Computed values

Task: estimate the r2SCAN+D3(BJ) result for InGaSSe2 in Cc (remark: without LO-TO splitting).
Answer: top zone-centre optical mode 384 cm⁻¹

Q: What does MEAM (force field) give for L12 Pt3V (-2% strain applied along the [111] axis) (remark: without LO-TO splitting)?
A: The top zone-centre optical mode is 355 cm⁻¹.